Calculations on Hf<sub>2</sub>Pd<sub>9</sub>Bi [#123] with HSEsol yield a density of states within about 0.4 eV of the Fermi level of 0.275 states/eV per atom.
With HSEsol, we obtain for a neutral Ge vacancy (4-fold site) in Ca2AgZn4Ge3 [P-4m2] (30-atom cell) (remark: doubtful: the cell's symmetry or starting geometry may have kept it from a lower structure) a density of states within about 0.4 eV of the Fermi level of 0.296 states/eV per atom.